Computed values

wurtzite MgTe by HSEsol -> computed largest spacing between adjacent energy levels near the Fermi level 3.169 eV, computed E_gap (HOMO-LUMO) 3.169 eV; vs expt.: band gap 3.49 eV (β, wurtzite, direct)
monoclinic PdPtS3Se [Cm, #8] by r²SCAN+D3(BJ) -> formation energy -0.38 eV atom⁻¹